At the rev-vdW-DF2 level, a sheet of Hf3S2SeTe3 (space group Cm) (1 layer) shows a density of states within about 0.2 eV of the Fermi level of 0.190 states/eV per atom.
At the DFT-PBEsol level, Al21Si2P10As9 (space group No. 143) (well-separated dopants) shows a computed widest gap near the Fermi level of 1.146 eV and a computed gap between filled and empty levels of 0.000 eV.
At the DFT-r2SCAN level, TiPtCu2 (space group P21/m) shows a volume of 13.6 Å³/atom.
According to DFT-r2SCAN, the AgSrTeF(100) surface (space group No. 129) (10.7 Å thick film) has an ionization energy of 3.39 eV.
At the DFT-PBEsol level, the (100) surface of CaNbIr2Al (space group I-4m2) (8.3 Å film) shows a work function of 3.88 eV.
At the DFT-PBEsol level, Sc_Hf (6-fold site) in Ga2IrHf5 (space group No. 69) (1 in every 20 substituted) shows a density of states within about 0.4 eV of the Fermi level of 1.002 states/eV per atom.
According to DFT-PBEsol, Va_V^{0} (next to 3 C and 3 N) in V2Nb3C2N3 (space group No. 156) (supercell size: 40 atoms, reference: pure elements) has a formation energy of 4.50 eV.
At the EAM (force field) level, MgAuAg3 (space group Cmcm) (remark: doubtful: it relaxed to a cell whose proportions differ from the given one's by over 8%) shows a shear modulus (Hill average) of 23.83 GPa, a Young's modulus (Hill average) of 65.92 GPa, a Poisson's ratio (Hill average) of 0.383, a longitudinal speed of sound in a polycrystal of 3.516 km/s, a transverse speed of sound in a polycrystal of 1.530 km/s and an elastic Debye temperature of 197.1 K.